Formula & Space group & Case & Method & Remark & Result \\
\hline
CaFeO$_2$Cl & C2/m, #12 & scandium substitutional on calcium, 1-in-6 replacement & PBEsol+DMFT & not the ground state & largest paramagnetic-state d-shell local moment at long times 4.721 μ_B; largest instantaneous d-shell magnetic moment 4.746 μ_B \\
AgCuHgSnS4 & I-4 & - & r²SCAN & - & a 5.740 Å; lattice constant c 11.14 Å \\
Cr3Si-type V$_3$Pt & - & ruthenium substitutional on vanadium, 1-in-24 replacement & HSEsol & - & mean density of states in a window of roughly ±0.4 eV centred on E$_F$ 0.752 states/eV per atom \\
RbMg$_4$Sb$_3$ & R$\bar{3}$m, #166 & neutral antimony-site vacancy (4-fold site), 32 atoms per supercell, pure elements as reference & HSE06 & doubtful: it includes the strain energy of another functional's geometry & defect formation enthalpy ΔH$_f$ 3.04 eV \\
ordered Ga$_{0.5}$Al$_{0.5}$Te$_{0.5}$Se$_{0.5}$ & P3m1, #156 & - & r2SCAN+D3(BJ) & - & a 3.916 Å; lattice constant c 33.39 Å \\
HfSiC$_2$ & Pmc2$_1$, #26 & (010)-oriented surface, t$_{film}$ = 12.4 Å & HSE06 & - & surface energy γ 2.19 J/m^2 \\
NiHfAs$_2$ & - & slab cut parallel to the (001) plane, thickness t ≈ 13 Å (ordered-cell indices), Sb substitution at the outermost As sites & SCAN+rVV10 & - & mean density of states in a window of roughly ±0.2 eV centred on E$_F$ 0.395 states/eV per atom \\
ordered CsO$_4$I$_{0.5}$Br$_{0.5}$ & I$\bar{4}$m2, #119 & - & PBEsol & doubtful: two programs disagree under PBEsol & reciprocal of the direction-averaged inverse hole effective mass 4.730 m0 \\
SrRuAgP & P4/nmm, #129 & (100)-oriented surface, t$_{film}$ = 4.0 Å & LDA & - & workfunction 4.20 eV \\
Th2N2Se & P-3m1 & (11-20) surface, 4.0 Å film & HSE06 & - & calculated direct gap E$_g$,dir 2.340 eV \\
LiLuNiGe & F$\bar{4}$3m, #216 & - & PBEsol & - & formation energy -0.58 eV/atom \\
CaMnAsH & P4/nmm & - & mBEEF & - & mean density of states in a window of roughly ±0.2 eV centred on E$_F$ 0.372 states/eV per atom; spin polarisation in the vicinity of the Fermi level -19.98 %; maximum atom-resolved spin moment 2.424 μ_B \\